DFT results

When the Ga vacancy at the Ga core of the 30° Shockley partial in GaP (F-43m) (Burgers vector 1/6⟨112⟩, line along ⟨110⟩, glide plane (111), core structure: glide set, with its core atoms paired along the line, one defect per 15.4 Å of line) is calculated with r2SCAN, the distance of the lowest-energy site from the dislocation core centre, charge state -1 is 0.8 Å and the excess Voronoi volume of its most stable site in the clean dislocation core, for charge state -1 is 1.2 %.